DFT results

- Li8O(SO4)3 in Fm-3c, cubic, (111) slab: r2SCAN ionization potential 6.06 eV
- Ba2NiTe3O12 in R-3m, rhombohedral, (0001) slab: r2SCAN+U ionization potential 4.67 eV
- Cs3AgO in P6_3/mmc, hexagonal, (10-10) slab: r2SCAN ionization potential 3.21 eV
- SrSiAs2 in I-42d, tetragonal, (110) slab: r2SCAN ionization potential 4.11 eV
- BeAl2GeN4 in Pc, monoclinic, (010) slab: r2SCAN ionization potential 5.79 eV
- PtThO in P4/nmm, (001) surface: r2SCAN ionization potential 5.02 eV
- CsCl-type CsAu, (110) slab: r2SCAN ionization potential 3.84 eV [experiment: CsAu (Pm-3m): ionisation energy = 4 eV (photoemission threshold)]
- Ba4TiIr2O12 in R-3m, rhombohedral, (0001) slab: r2SCAN ionization potential 4.22 eV
- Li3GeS2 in R-3m, rhombohedral, (0001) slab: r2SCAN ionization potential 3.84 eV
- AgGaTeS in Cc, (010) surface: r2SCAN+rVV10 ionization potential 5.67 eV
- HgCd2O3 in R-3m, rhombohedral, (10-14) slab: r2SCAN ionization potential 5.17 eV
- MgB12H9 in C2/m, monoclinic, (001) slab: r2SCAN ionization potential 5.98 eV
- FeInO3 in Pnma, orthorhombic, (121) slab: r2SCAN ionization potential 5.92 eV
- Ti2TaO6 in C2/m, monoclinic, (11-1) slab: r2SCAN+U ionization potential 4.54 eV
- AlPO4 in I-4, tetragonal, (110) slab: r2SCAN ionization potential 8.53 eV
- BiInO3 in Pna2_1, orthorhombic, (110) slab: r2SCAN ionization potential 5.65 eV
- CsMg(BF4)3 in R-3, rhombohedral, (0001) slab: r2SCAN ionization potential 8.26 eV
- Tl2W2O7 in P2_1/c, monoclinic, (010) slab: r2SCAN ionization potential 5.93 eV
- zinc-blende CuCl in F-43m, cubic, (110) slab: r2SCAN ionization potential 5.33 eV
- ramsdellite MnO2 in Pnma, orthorhombic, (100) slab: r2SCAN+U ionization potential 7.44 eV
- Al2AsP in I-42d, tetragonal, (102) slab: r2SCAN ionization potential 5.79 eV
- NaClF2 in R-3m, rhombohedral, (01-12) slab: r2SCAN ionization potential 7.03 eV
- CaSn2O4 in Imma, (011) surface: r2SCAN ionization potential 3.67 eV
- cristobalite-type BPO4 in I-4, (100) surface: r2SCAN ionization potential 9.24 eV
- Ga2SbAs in Pna2_1, orthorhombic, (120) slab: r2SCAN+rVV10 ionization potential 4.90 eV
- hauerite (MnS2) in Pa-3, cubic, (100) slab: r2SCAN+rVV10 ionization potential 5.20 eV
- BeSiP2 in I-42d, (110) surface: r2SCAN ionization potential 5.85 eV
- MnSc2S4 in Imma, orthorhombic, (110) slab: r2SCAN ionization potential 5.26 eV